First-principles data

* individual Rh atom on a free-standing 1H-MoS2 monolayer in which O occupies one S site of the upper S plane: rev-vdW-DF2 on r²SCAN+rVV10 geometries (remark: not checked against measurements) through-sheet diffusion barrier from above, starting at the landing site 3.32 eV, bottom-to-top penetration barrier (E_b) from the as-landed adsorbed state 3.70 eV